formula & case & theory & remark & result \\
\hline
reaction SiH$_4$* + F* → SiH$_3$* + HF* on Si-terminated tetragonal MoSi$_2$(112) precovered with 16.9 F per nm² & surface cell area 1.24 nm² & RPBE//rev-vdW-DF2 & the surface itself rearranges; the layer rearranges into a higher form than its reference, and a lower one may exist; the layer has a lower arrangement that the search missed; the layer rearranges into a lower form than its reference; may include a further rebuilding of the surface; the barrier may be too low, as DFT didn't follow the whole path & reverse activation barrier from the separately adsorbed products 1.43 eV \\
Langmuir–Hinshelwood step CH$_3$OH* + F* → CH$_3$O* + HF* on the (0001) surface of Ru precovered with 11.8 F per nm² & surface cell area 1.02 nm² & r2SCAN+rVV10//rev-vdW-DF2 & the same calculation in rev-vdW-DF2 missed its lab check on clean surfaces' barriers; an adsorbed state may be short-lived; only an estimate, as no saddle converged & reverse activation barrier from the separately adsorbed products 1.22 eV \\
surface reaction Si$_3$H$_8$(ads) → SiH$_3$SiHSiH$_3$(ads) + H(ads) on Co/Si-terminated CoSi(100) initially covered with CO at 3.4 per nm² & surface cell area 1.17 nm² & RPBE//rev-vdW-DF2 & an adsorbate has partly split; the barrier may be too low, as DFT didn't follow the whole path; the top lies below the separated reactants or products & reverse activation barrier from the separately adsorbed products 0.85 eV \\
reaction SiH2Cl2* → SiH2Cl* + Cl* on Si-terminated MnP-type RhSi(011) (axes b < a < c) precovered with 8.8 Cl per nm² & surface cell area 1.58 nm² & RPBE//rev-vdW-DF2 & the layer rearranges into a higher form than its reference, and a lower one may exist; an adsorbed state may be short-lived & reverse activation barrier from the separately adsorbed products 1.15 eV \\
the reaction Mo(CH3NCH2)* → Mo* + CH3NCH2* on Si-terminated Mo3Si(110) precovered with 17.7 Si per nm² & 1.35 nm² cell & RPBE//rev-vdW-DF2 & the surface itself rearranges; an adsorbed state may be short-lived; the barrier may be too high, as the path starts above the reactants' lowest state; the search may have missed a lower arrangement of the layer; only an estimate, as no saddle converged & reverse activation barrier from the separately adsorbed products 1.52 eV \\
the reaction Si3H8* → SiH3SiH2* + SiH3* on Si-terminated NbSi2(10-12) precovered with 6.5 Br per nm² & 1.53 nm² cell & r2SCAN+rVV10//rev-vdW-DF2 & the same calculation in rev-vdW-DF2 missed its lab check on clean surfaces' barriers; the surface itself rearranges; the layer rearranges into a higher form than its reference, and a lower one may exist; an adsorbed state may be short-lived; only an estimate, as no saddle converged & reverse activation barrier from the separately adsorbed products 2.73 eV \\
SiH$_2$Cl$_2$* → SiH$_2$Cl* + Cl* over Ni/Si-terminated NiSi(111) carrying 1.9 dmap/nm² & 1.54 nm² cell, dmap: 1-dimethylamino-2-propoxide & r2SCAN+rVV10//rev-vdW-DF2 & the same calculation in rev-vdW-DF2 missed its lab check on clean surfaces' barriers; the layer has a lower arrangement that the search missed; the barrier may be too high, as the path starts above the reactants' lowest state; only an estimate, as no saddle converged & reverse activation barrier from the separately adsorbed products 1.97 eV; energy of the transition state relative to the gas-phase reactant 0.09 eV \\
the reaction SiH3CH3* → CH3* + SiH3* on Si-terminated IrSi(011) (axes b < a < c) precovered with 5.1 F per nm² & 1.57 nm² cell & optB88-vdW//rev-vdW-DF2 & the same calculation in rev-vdW-DF2 missed its lab check on clean surfaces' barriers; the barrier may be too high, as the path starts above the reactants' lowest state; the surface itself rearranges; the layer rearranges into a higher form than its reference, and a lower one may exist & reverse activation barrier from the separately adsorbed products 3.51 eV; energy of the transition state relative to the gas-phase reactant 2.20 eV \\